When half-Heusler BiNiMg is calculated with the RPA on a second structure type (on r2SCAN's orbitals), the relative energy of the ZrBeSi-type form by the RPA is 195 meV per atom.

We ran the RPA on a second structure type (on r2SCAN's orbitals) on cubic CuLiTe (F-43m) and found that its relative energy of the ZrBeSi-type form by the RPA is 89 meV per atom and its absolute RPA energy difference from the ZrBeSi-type form is 89 meV per atom.

We ran the RPA on a second structure type (on r2SCAN's orbitals) on cubic InAuZr (F-43m) and found that its relative energy of the ZrBeSi-type form by the RPA is 37 meV per atom.

We ran the RPA on a second structure type (on r2SCAN's orbitals) on half-Heusler PtMgSb and found that its relative energy of the ZrBeSi-type form by the RPA is 298 meV per atom.

When half-Heusler BiPdSc is calculated with the RPA on a second structure type (on r2SCAN's orbitals), the relative energy of the ZrBeSi-type form by the RPA is 259 meV per atom and the absolute RPA energy difference from the ZrBeSi-type form is 259 meV per atom.

We ran the RPA on a second structure type (on r2SCAN's orbitals) on half-Heusler ZrIrAs (F-43m) and found that its relative energy of the ZrBeSi-type form by the RPA is 231 meV per atom.

When half-Heusler ScPtSb (F-43m) is calculated with the RPA on a second structure type (on r2SCAN's orbitals), the relative energy of the ZrBeSi-type form by the RPA is 355 meV per atom.